DFT results

r2SCAN+rVV10 run on β-Si3N4(0001) with Cl and NH coverages of 6.0 and 6.0 nm⁻², etch step (*N)2(*NH)SiCl + HCl(g) → (*N)(*NH)SiCl2 + *NH (HCl breaking the Si-N back bond (to *N)), periodic slab with a lateral area of 1.50 nm² (remark: the product is barely a minimum) finished: zero-point vibrational energy (ZPVE) contribution to the reaction energy from isolated reactants to product = 0.14 eV
r2SCAN+rVV10 run on LiF(100) facet, ligand transfer F* + Hhfac → hfac* + HF, which hands hfac to a top Li atom (originally bonded to 5 F), lateral cell area of 1.18 nm² (remark: the product has a lower form) finished: zero-point energy correction to the reaction energy, from separated reactants to separated products = -0.09 eV